DFT results

Formula	System	Method	Remark	Enthalpy at 298 K with respect to the infinitely separated reactants [kJ/mol]
reactant complex of the gas-phase reaction Ir(Me-amd)(CO) + HI → IrH(Me-amd)I(CO) (oxidative addition)	singlet; Me-amd: N,N'-dimethylacetamidinate	PBE0-D3(BJ)//ωB97X-D3(BJ)	not checked against measurements	-118.3